Within r2SCAN, orthorhombic LaFe$_{2}$GeC (Cmcm, #63) is found to have a logarithmic derivative of the magnetic moment with respect to volume of 1.06 and a modulus of hydrostatic compression of 107 GPa. Within r2SCAN, monoclinic CrAl$_{3}$ (C2/m, #12) is found to have a logarithmic derivative of the magnetic moment with respect to volume of 1.54 and a modulus of hydrostatic compression of 96.2 GPa. Within r2SCAN+U, monoclinic MnInF$_{5}$ (C2/c, #15) is found to have a logarithmic derivative of the magnetic moment with respect to volume of 0.01 and a modulus of hydrostatic compression of 65.2 GPa. hexagonal V$_{4}$SnC$_{2}$Se (P-6m2, #187) was studied in r2SCAN, where its logarithmic derivative of the magnetic moment with respect to volume equals 8.58 and its modulus of hydrostatic compression equals 151 GPa. V2Fe3Si (P63/mmc) was studied in r2SCAN, where its logarithmic derivative of the magnetic moment with respect to volume equals 2.97 and its modulus of hydrostatic compression equals 155 GPa. Within r2SCAN, orthorhombic Ba$_{4}$ZnAl$_{3}$ (Pmm2, #25) is found to have a logarithmic derivative of the magnetic moment with respect to volume of 2.75 and a modulus of hydrostatic compression of 22.9 GPa. MnOF (C2/m) was studied in r2SCAN+U, where its logarithmic derivative of the magnetic moment with respect to volume equals 0.17 and its modulus of hydrostatic compression equals 110 GPa. Within r2SCAN, tetragonal Ba$_{5}$Pd$_{2}$Bi (I4/mcm, #140) is found to have a logarithmic derivative of the magnetic moment with respect to volume of 2.27 and a modulus of hydrostatic compression of 23.9 GPa.